First-principles data

formula & space group & case & functional & remark & result \\
\hline
MnNbS2 & #160 & - & DFT-r2SCAN & - & theoretical energy gap 0.00 eV \\
AuZn2Bi & #194 & - & r²SCAN+rVV10 & - & formation energy 0.06 eV per atom \\
SrW5Si3 & #51 & - & DFT-r2SCAN & - & density 11.27 g/cc; E_compound − E_competing phases 62 meV/atom; atomization energy per atom 6.35 eV per atom; DOS(EF) 0.33 per eV per atom \\
IrSi2O6 & P-1 & - & r²SCAN+rVV10 & - & bulk modulus B 79 GPa \\
Au2SeS4 & #11 & - & DFT-HSE06 & - & theoretical energy gap 1.27 eV \\
Li2CrNbO4 & #194 & - & DFT-r2SCAN & - & modulus of rigidity 99 GPa; Young's modulus 245 GPa \\
UNb3 & #10 & - & DFT-r2SCAN & the magnetic order is undecided & largest atomic magnetic moment 0.37 μB; magnetization 0.03 T; magnitude of the spin polarization at the Fermi level 5 %; E(lowest non-FM order) − E(FM) 0.0 meV per magnetic atom \\
LaTi4Pd2 & #166 & - & DFT-r2SCAN & - & volume 20.0 Å^3/atom \\
Sc3TiPd4Sb4 & #215 & double counting: fixed, bands: pbesol, kelvin: 600 & PBEsol+DMFT at 600 K with a fixed double counting, paramagnetic & - & Eg (DMFT, paramagnetic) 0.0 eV; mass enhancement m*/m from DFT+DMFT 1.28; DMFT-calculated electronic heat capacity coefficient per f.u. 17.0 mJ/(mol K²); maximum persistent local moment μ_loc (one Cartesian component, paramagnetic DMFT) 0.60 μB; maximum DMFT instantaneous local moment √⟨m_z²⟩ 1.69 μB \\
Rb2NaMoO3F3 & #160 & no spin & DFT-HSE06 & - & formation energy -2.51 eV per atom \\
TaNbMn4Sn2 & #123 & (112) surface plane & DFT-r2SCAN & - & work function 4.44 eV \\
Ni2Al5 & C2/c & - & DFT-r2SCAN & - & net magnetization 0.00 Bohr magnetons per atom \\